At the a collision-limit estimate on r2SCAN-D4//PBE0-D3(BJ) level, the gas-phase reaction Ge(dmap)2 → Ge(dmap) + dmap (dmap: 1-dimethylamino-2-propoxo) (remark: not checked against measurements) shows an upper-bound log10 k(p→∞) at 200 °C, with k in s⁻¹ of -18.3, an upper-bound log10 k(p→∞) at 300 °C, with k in s⁻¹ of -11.3 and an upper-bound log10 k(p→∞) at 400 °C, with k in s⁻¹ of -6.4.
According to DFT (r2SCAN), an O atom (bonded to 4 Zn; 2.92 Å from the defect) at an O vacancy holding one H (charge +1; as H on metal; the missing O was bonded to 2 Ga and 2 Zn; nearest metals Zn at 1.6 Å, Zn at 1.9 Å, Ga at 3.1 Å, Zn at 3.1 Å and Ga at 3.2 Å) in amorphous Ga-Zn oxide (Ga:Zn = 1:1) (remark: such values missed their lab check; a learned potential made the glass; includes a lasting rearrangement of the glass) has a ¹⁷O quadrupolar coupling constant C_Q of 1.86 MHz and an electric field gradient asymmetry parameter of 0.29.
According to r2SCAN-D4//ωB97X-D3(BJ), the reactant-complex minimum on the gas-phase potential energy surface for the oxidative addition Co(CO)₃ + H₂O → CoH(OH)(CO)₃ (multiplicity: doublet) (remark: not checked against measurements) has a relative enthalpy at 298 K (vs. separated reactants) of -48.6 kJ mol⁻¹.
According to LAK on r2SCAN geometries, a Ga atom (bonded to 4 O; 3.86 Å from the defect) at an O vacancy (charge 0; the missing O was bonded to 3 Ga; nearest metals Ga at 1.1 Å, Ga at 1.7 Å, Ga at 2.6 Å, Ga at 3.1 Å and Ga at 3.5 Å) in non-crystalline Ga₂O₃ (remark: such values missed their lab check; a learned potential made the glass) has a ⁷¹Ga NMR quadrupolar coupling parameter C_Q of -13.4 MHz.
At the r2SCAN+rVV10 level, a lone molybdenum adatom on a pseudomorphic Ru monolayer film on Ta(110) (remark: not checked against measurements; the adatom is metastable, as it's lower once it enters or rearranges the surface; it may sink or react before it hops; the program warned about an electronic state; the slab's magnetism may be an artefact; the clean slab's structure differs between functionals; the added element's arrangement is assumed) shows an activation energy for surface diffusion by hopping, second-lowest-barrier direction of 0.654 eV.
At the hybrid DFT (HSE06) level, a Nᵢ center in tetragonal perovskite PTO (remark: a lower state may be missing; the host's gap is unsure; this method missed its lab check) shows an acceptor ionization energy (0/-) of 1.62 eV, an acceptor level (0/-) below Ec of 1.53 eV, a transition level (-/3-) above Ev of 2.47 eV and a transition level (-/3-) below Ec of 0.67 eV.
According to RPBE at r2SCAN's lattice, the Ga_Si–Hᵢ center in zinc-blende Si₀.₅Ge₀.₅ (an ordered alloy, charge 0, Cs symmetry, local vibrational mode: the highest of 4 found about its light atoms, mainly a stretch of Ge-H) (remark: rough, as the stretch pulls hard on its neighbours) has a harmonic mode frequency ω (64-site supercell, Brillouin zone sampled at one point) of 1927 cm-1.
According to DFT (PBEsol), interstitial O at the coincidence interface of Al3Sc(111) with Ta-terminated WC-type TaN(0001) (one solute atom per 0.87 nm², matched at 1:4 surface cells, rotated by 0°, TaN strained by -1.6% and -1.6%) (remark: the same calculation in r2SCAN missed its lab check; an idealized interface, with no sites tried inside the TaN; the conductor would break within itself first) has a Rice-Wang change in cleavage work per impurity atom (negative when embrittling), impurity left on the TaN side of the cleaved interface of -2.35 eV.
At the r2SCAN + T-matrix and Boltzmann transport level, H on As's site in cubic BAs [F-43m] (charge -1, 1 unpaired electron, H relaxed off the site, no free-carrier scattering, 1e20 defects/cm³, 300 K, relaxation-time approximation) (remark: this method missed its lab check on dopants that give free carriers; leaves out scattering by the defect's spin or reorientation) shows an upper cutoff frequency for 50% of the cumulative phonon thermal conductivity of 2.0 THz and a Λph at 50% cumulative κph of 450 nm.
According to r2SCAN+rVV10 with HSE06 band edges, a Mn_W center in 2H-tungsten diselenide (remark: a charge may not be stable; a further charge may be stable; this method missed its lab check) has a lowest stable defect charge state of -2 e.
At the r2SCAN-D4//ωB97X-D3(BJ) level, the dissociation of InH₂(OH) into InH(OH) and H in the gas phase (remark: not checked against measurements) shows a BDE at 0 K of 2.80 eV.
According to DFT (PBEsol), (Al, F) co-doped rutile TiO₂ with 1 Al replacing Ti and 1 F replacing O in 8 formula units (energetically preferred among sampled configurations, (110) thin film coherent with RuO₂, Cm structure, axes a ≤ b of the rutile parent cell) (remark: not checked against measurements; the cell is polar, so this may be a frozen ferroelectric's response; undoped rutile TiO2 comes out much too soft; includes local shifts around the defects) has a point-charge polarization with formal ionic charges of 27.2 μC/cm².
According to PBEsol on HSE06 geometries, an Alᵢ center in wurtzite aluminum nitride (spin-1/2 defect with charge +2 in a roughly C_3v configuration) (remark: this charge is never the stable one) has a sum of Al atomic spin populations of 0.59 electrons and a sum of N atomic spin populations of 0.41 electrons.
At the rev-vdW-DF2//r2SCAN+rVV10 level, the reaction Hf(NMe2)4 → Hf(NMe2)3* + NMe2* (Hf(NMe2)4 = tetrakis(dimethylamido)hafnium) at a full inhibitor layer of butanethiol (bound by BuSH → C4H9S* + ½ H2; 5.4 per nm²), less one molecule per cell, on clean Pt(111) (lateral cell area: 1.67 nm²) (remark: not checked against measurements; a surface atom is drawn up, over an unknown barrier; the inhibitors move aside, over an unknown barrier) shows an energy change of reaction from isolated reactants to adsorbed products of 1.82 eV.
At the CCSD(T)-corrected RPA+rSE//r2SCAN+rVV10 level, SiMe3(NMe2) adsorbed on α-cristobalite SiO2(101) with 2.4 OSiMe3 and 2.4 OH per nm² (adsorbed as the whole molecule, 0.61 per square nanometre) (remark: not checked against measurements; one of several forms of this termination) shows an adsorption energy (negative if bound) of -0.50 eV.
According to r2SCAN-D4/SMD//B3LYP-D4 with 12 explicit outer waters, the displacement of one H₂O from [Ga(HO₂)(H₂O)₅]²⁺(aq) by HO₂⁻(aq) to form [Ga(HO₂)₂(H₂O)₄]⁺(aq) (ligand, in any protonation state: peroxide) (remark: the same calculation in ωB97M-V/SMD missed its lab check; the method's mean absolute error on like measurements is 1.9 log units) has a log K for binding at 25 °C of 4.0.
At the r2SCAN+rVV10 level, the etch step F2(g) → F (on a further Si) + F (on a further Si), with the surface's Si-Si parted (the first reaction of F2 near the C-Si dimer bond of (*Si)2(*SiH)CH; C in place of the reacting Si atom) on Si(100)-(2×1):H with one H per dimer atom (periodic slab with a lateral area of 1.18 nm²) (remark: its k-points omit Γ, so the gap may be too wide) shows a calculated electronic band gap of the thin slab prior to the step, with surface states included of 1.65 eV and a calculated energy gap Eg of the thin slab with its surface states after reaction, before product desorption of 1.66 eV.
According to PBE0-D3(BJ)//ωB97X-D3(BJ), electron-impact dissociative attachment of IrOBr gas forming IrBr and O⁻ (remark: not checked against measurements) has a thermochemical reaction threshold ΔE(0 K) of 3.60 eV.
At the LAK + Boltzmann transport with a constant mean free path level, YCd₃ [Fm3̄m, #225] (after r2SCAN structural relaxation) (remark: the same calculation in r2SCAN missed its lab check) shows a 295 K ordinary Hall coeff. (low field, − for electrons, + for holes) of -3.95 ×10⁻¹⁰ m³/C.
According to HSE06 on r2SCAN geometries, an O atom (bonded to 3 In at 2.09 to 2.11 Å) in non-crystalline In₂O₃ (quenched, defect-free, sample ID 1) (remark: such values missed their lab check; a learned potential made the glass) has a ¹⁷O quadrupolar coupling constant C_Q of 6.06 MHz.
According to r2SCAN+rVV10, Eu-doped, O-deficient tetragonal Hf₀.₅Zr₀.₅O₂ (P42/nmc) with Eu on 6.25% of cation sites and compensating vacancies on 1.56% of O sites (zero stress, one Hf₁₅Zr₁₅Eu₂O₆₃ special quasirandom structure (SQS)) (remark: this method missed its lab check) has a one third of the trace of the static dielectric tensor at fixed strain of 41.9, a lowest principal static dielectric constant at constant strain of 21.3, an ε2^S (static, ε1^S ≤ ε2^S ≤ ε3^S, principal values) of 43.9 and a highest principal static k value at fixed strain of 60.4.
According to PBEsol + Landauer transport, Mn substituting for Sc at the Σ5 (210)[001] symmetric tilt grain boundary in L12 Al3Sc (0.89 solute atoms per nm²) (remark: the same calculation in r2SCAN missed its lab check on pure metals' clean boundaries; what a magnetic solute adds depends strongly on the functional; may not be converged) has an increase in resistance-area product over the clean boundary of 0.17 fΩ m², a specific resistance (resistance × area) of 1.65 fΩ m², a ⟨R⟩, average electron reflection probability of 48.9 % and an area-normalized Landauer conductance of 0.2958 ×10¹⁵ S/m².
At the DFT (PBEsol) level, fluorine diffusing along a symmetric Σ3 (111)[11̄0] tilt grain boundary in BCC tungsten (remark: the same calculation in r2SCAN missed its lab check) shows an energy of substitutional F relative to the lowest-energy F configuration there of 0.65 eV and an energy penalty for interstitial occupancy by F relative to its most stable state there of 0.00 eV.
According to DFT (PBEsol), Co randomly substituted for Si in cobalt monosilicide (CoSi) [P2₁3, #198] (defect site fraction 6.2/100 overall, 12% on Si sites, spin-polarized with FM initial guess) has a mass density of 7.14 g/cm3 and a relative volume difference from the pristine crystal with the same number of sites (uncertain by 0.5 percentage points or more) of 0.1 %.
According to PBE0-D3(BJ)/SMD//B3LYP-D4 with no outer waters, the reaction [Sb(OH)₃] + NH₃ ⇌ [Sb(NH₃)(OH)₃] in aqueous solution (remark: not checked against measurements, and ωB97M-V/SMD's mean absolute error on binding constants is 8.1 log units) has a logarithm of the equilibrium constant (log_10 K) at 25 °C of -1.7.
According to DFT (r2SCAN), a Zn atom (bonded to 4 O and 1 H; to 4 O without the defect; 1.71 Å from the defect) at interstitial H (charge -1; as H on metal; nearest metals Zn at 1.7 Å, Zn at 1.7 Å, Zn at 2.5 Å, Zn at 2.7 Å and Zn at 2.8 Å) in indium zinc oxide (amorphous, 1 In per 3 Zn) (remark: such values missed their lab check; a learned potential made the glass; usually not the lowest form at this charge) has a ⁶⁷Zn quadrupole coupling constant (C_Q) of 17.4 MHz and an electric field gradient asymmetry parameter of 0.41.
At the HSE06 ΔSCF on r2SCAN+rVV10 geometries level, a C atom (bonded to 3 H and C; the lower in binding energy of 2 such; one of 4 alike) of gaseous tris(isopropylcyclopentadienyl)lanthanum (La(iPrCp)3) (free molecule) (remark: its lab check passed, but lacked some of these elements) shows an EB(C 1s) (E_vac = 0, calibrated to one experimental line) of 290.18 eV and a ΔBE(C 1s) vs. gas-phase CH₄ (reference C bonded to 4 H) of -0.66 eV.
According to hybrid DFT (HSE06), LuNiC2 [Amm2] (r2SCAN structure, axes a < b < c) (remark: the lattice has imaginary phonons at 295 K in one or more functionals) has a product of bulk resistivity and electron mean free path for current along a, with constant mean free path of 9.72 ×10⁻¹⁶ Ω m², a ρλ along the b axis at constant λ of 37.2 ×10⁻¹⁶ Ω m², a (ρ₀λ)_c, constant mean free path of 112 ×10⁻¹⁶ Ω m² and a resistivity-mean free path product ρλ in the constant-λ approximation (from the orientationally averaged conductivity) of 21.6 ×10⁻¹⁶ Ω m².
According to ωB97M-V//ωB97X-D3(BJ), gaseous IrCl2Br (name: bromodichloroiridium) (remark: not checked against measurements; a ground state's spin is unsure) has an adiabatic IE of 9.59 eV, an EA (adiabatic) of 3.54 eV and an anion vertical electron detachment energy (VEDE) of 3.67 eV.
According to r2SCAN + T-matrix and Boltzmann transport, V_Al in α-aluminum oxide (q = -3, defect density 1×10²⁰ cm⁻³, without phonon-carrier scattering, orientational average) (remark: this method missed its lab check on dopants that give free carriers; the defect's scattering is probably a little low; the change in the bonds probably reaches beyond the atoms calculated; a lower structure may have been missed; this charge state may not be the stable one) has a lattice thermal conductivity (T = 300 K, boundary mean free path Λb = 20 nm) of 10.4 W/m·K, a lattice thermal conductivity (T = 300 K, boundary mean free path Λb = 100 nm) of 16.5 W/m·K and a lattice thermal conductivity (T = 300 K, boundary mean free path Λb = 1000 nm) of 24.5 W/m·K.
According to DFT (PBEsol), a foreign Cd atom on the (111) crystal face of nickel (Ni) [Fm3̄m, #225] (unreconstructed vicinal (557), A-type steps, 12.0 Å terraces, Cd substituting for a mid-terrace surface Ni atom, one per 7.3 Å of step length) has a z − z(unrelaxed terrace) of 0.68 Å and a shortest Cd-Ni interatomic distance of 2.59 Å.
According to a collision-limit estimate on ωB97M-V//PBE0-D3(BJ), the gas-phase reaction Al(allyl)3 → Al(allyl)2 + allyl (remark: not checked against measurements) has an upper-bound log10 k(p→∞) at 200 °C, with k in s⁻¹ of -11.1, an upper-bound log10 k(p→∞) at 300 °C, with k in s⁻¹ of -5.8 and an upper-bound log10 k(p→∞) at 400 °C, with k in s⁻¹ of -2.0.